First-principles data

GGA-PBEsol run on In4Al4SbAs7 in R3m, no. 160 finished: mean atomic volume = 26.2 Å³/atom
r²SCAN run on SrZrO2S in P4mm, no. 99 finished: mean atomic volume = 18.5 Å³/atom